gas-phase reaction of the precursor Rh(acac)(cod) with the co-reactant CH3CH2I, giving Rh(C2H5)(acac)(cod)I by oxidative addition, acac: acetylacetonate, cod: 1,5-cyclooctadiene; ωB97M-V//ωB97X-D3(BJ) (remark: this method missed its lab check on activation energies; backside and radical paths weren't searched); activation enthalpy ΔH‡ at 298 K for the singlet pathway from isolated reactants: 138.1 kJ/mol
amorphous indium gallium zinc oxide with an atomic ratio of In:Ga:Zn = 1:4:1, Zn atom (bonded to 4 O at 1.88 to 2.08 Å), undefected host, quenched structure no. 6; r2SCAN with semicore states (remark: such values missed their lab check; a learned potential made the glass); ⁶⁷Zn quadrupolar coupling constant C_Q: -26.6 MHz
Ta(NtBu)(NEt2)3 adsorbed on fluorinated bixbyite In2O3(111), with 3.4 bridging F per nm², coverage 0.56 per nm², intact; r2SCAN+rVV10 (remark: a bond of the surface opens); Bader charge on the adsorbate (net, positive for electron loss): 0.37 e; E_vac(after adsorption) − E_vac(before adsorption): -0.86 eV
AlN(0001) with co-adsorbed H on surrounding sites, reaction In(CH3)3(g) + NH2* → NH(In(CH3)2)* + CH4(g) (exchange with a surface group; the two bonds swap partners) at a surface Al atom, H adatoms at 0.75 per surface atom, one of them on an adjacent Al, 1.00 nm² cell; r2SCAN+rVV10 (remark: not checked against measurements; a lower path may exist; other bonds change too; the surface rearranged as it relaxed); activation energy from the start of the reaction path: 2.22 eV; E_TS relative to separated reactants: 0.16 eV; E_a,rev (from adsorbed products): 2.57 eV
zinc-blende GaAs (F-43m), N on As's site next to O on As's site, charge 0, spin 1/2, about Cs symmetry, nucleus: Ga with 1 N at 2.03 Å and 3 As at 2.48 to 2.50 Å, 3.38 Å from the atom with the most spin; PBEsol on HSE06 geometries (remark: this charge is never the stable one); site spin magnetisation (Voronoi-cell integration): 0.015 electrons
Ru at the grain boundary of a Σ7 (321)[-111] symmetric tilt bicrystal of fcc Rh, solute in place of Rh, solute density per area 1.23 nm⁻²; PBEsol + Landauer transport (remark: the same calculation in r2SCAN missed its lab check on pure metals' clean boundaries; may not be converged); additional specific resistance due to the solute: 0.013 fΩ m²; area-specific resistance: 0.520 fΩ m²; mean reflection coefficient for electrons: 54.4 %; ballistic Landauer conductance per unit area: 1.047 ×10¹⁵ S/m²
O vacancy in amorphous In–Zn–O with a cation ratio In:Zn of 1:1; r2SCAN + transition-state theory (remark: a learned potential made the glass; not checked against measurements); standard deviation over samples of the activation energy of the defect's diffusivity at charge +2, 100 to 400 °C: 0.15 eV
SiO2 on GaN(1-100), N atom (bonded to 3 Ga at 1.85 Å; 0.0 Å from the defect's centre; 0.8 Å into the GaN from the interface) at an N dangling bond (backed by three Ga) (charge -1; 0.8 Å into the GaN from the interface) in a stack; r2SCAN ΔSCF on HSE06 geometries (remark: atoms' shifts narrowly missed their lab check; one small model of the interface); N 1s core-level shift relative to the same atom in the defect-free structure: -2.83 eV
amorphous indium gallium zinc oxide with an atomic ratio of In:Ga:Zn = 2:1:1, O atom (neighbours Ga at 1.87 Å (which has 4 O), Zn at 1.96 Å (4 O), In at 2.21 Å (6 O), In at 2.59 Å (6 O)), pristine, quenched model 7, 1 eV broadening, energies calibrated against the measured ZnO peak; r2SCAN with a full core hole (remark: such values missed their lab check; a learned potential made the glass); O K-edge absorption onset at a cross section of 0.25 Mb: 532.08 eV; center of gravity of the O K-edge absorption from 528 to 548 eV: 538.42 eV; O K-edge XAS peak position (1st of 4 peaks): 534.0 eV; absorption peak position E_peak at the O K edge (peak 2 of 4): 536.7 eV; O K-edge absorption peak energy (3rd of 4 peaks): 538.6 eV; O K-edge NEXAFS peak position (4th of 4): 542.9 eV
interstitial O near the interface of SiO2 on Si0.5Ge0.5(001) strained to Si, 0.3 Å into the amorphous SiO2 from interface 1, bonded to 2 Si at charge 0, bonded to 2 Si at charge -2; TASK (remark: one site in one model; one charge is only metastable; its rebonding leaves an atom further out short of a bond; the same calculation in HSE06 missed its lab check); 0/-1 trap level above the Si0.5Ge0.5 valence band edge: 3.33 eV; 0/-2 trap level above the Si0.5Ge0.5 valence band edge: 1.95 eV
NiCl2 adsorbed on Ni-terminated δ-Ni2Si(100) (axes b < a < c) precovered with 22.9 Ni per nm², surface cell area 1.05 nm²; optB88-vdW//rev-vdW-DF2 (remark: the same calculation in rev-vdW-DF2 missed its lab check on clean surfaces; a bond is so stretched that an adsorbate may be little more than its pieces; an adsorbed state may be short-lived; it may split as it lands); surface binding energy of the adsorbate, E_b (negative if bound): -4.15 eV; change in adsorption energy relative to the clean surface (positive = weaker binding): -0.36 eV
C (Fd-3m), S on C's site next to S on C's site, charge +1, C2h symmetry; RPBE at r2SCAN's lattice; average distance between the other sulfur atom of the defect pair and 3 neighboring carbon atoms: 1.709 Å; average distance between one of the two defect S atoms and 3 neighboring C atoms: 1.709 Å
α-GaN, (Zn_Ga + Fe_Ga) complex, charge 0, spin 2, about C1 symmetry, nucleus: Ga with 4 N at 1.94 to 1.99 Å, 3.19 Å from the atom with the most spin; PBEsol on HSE06 geometries; ⁶⁹Ga nuclear quadrupole coupling eQV_zz/h: 13.1 MHz; site spin magnetisation (Voronoi-cell integration): 0.007 electrons
a-InZnO (In:Zn = 2:1), O atom (bonded to 3 In and 1 Zn; 2.88 Å from the defect) at an O vacancy (charge 0; the missing O was bonded to 3 In; nearest metals In at 1.6 Å, In at 2.0 Å, In at 2.4 Å, Zn at 3.1 Å and In at 3.5 Å); r2SCAN meta-GGA (remark: not checked against measurements; a learned potential made the glass; with the core hole its sign may differ); O 1s binding energy shift in the initial-state approximation, relative to the O mean in the pristine film: 0.69 eV; ΔE_B(O 1s, initial state) with respect to the same site in the defect-free cell: 0.25 eV
a-InGaO (In:Ga = 2:1), Ga atom (neighbours O at 1.83, 1.86, 2.08 and 2.11 Å; H at 1.54 Å; nearest metal In at 3.20 Å; 1.54 Å from the defect) at an O vacancy holding two H (charge 0; as two H on metals; the missing O was bonded to 1 In and 2 Ga; nearest metals Ga at 1.9 Å, Ga at 2.0 Å, In at 2.5 Å, In at 3.1 Å and In at 3.3 Å); LAK on r2SCAN geometries (remark: such values missed their lab check; a learned potential made the glass); ⁷¹Ga quadrupole coupling constant (C_Q): -35.4 MHz; electric-field-gradient (EFG) asymmetry η: 0.68
o-Hf0.5Zr0.5O2(100) on a-SiO2, Hf atom (bonded to 6 O at 1.94 to 2.54 Å and 1 H at 2.10 Å; bonded to the added H; 1.3 Å into the orthorhombic Hf0.5Zr0.5O2 from the interface) at an O vacancy with added H (charge -1; 0.3 Å into the amorphous SiO2 from the interface) in a stack; HSE06 ΔSCF (remark: atoms' shifts narrowly missed their lab check; one small model of the interface; the alloy is an ordered stand-in; atoms move off their sites; the frozen core made Hf's shifts 21% too large in test molecules); ΔE_B(Hf 4f) relative to the mean defect-free o-Hf0.5Zr0.5O2 line: -0.75 eV